single gas-phase pair of neutral Na and Rb atoms, projectile: Rb, target: Na at rest, energy: lab frame, scattering: classical, potential: repulsive part, state: lowest found by scalar-relativistic r²SCAN (remark: not checked against measurements) → stopping cross section due to elastic nuclear collisions at 472 eV 541 eV Å², stopping cross section due to elastic nuclear collisions at 1415 eV 890 eV Å², stopping cross section due to elastic nuclear collisions at 4718 eV 1460 eV Å², stopping cross section due to elastic nuclear collisions at 14153 eV 1970 eV Å²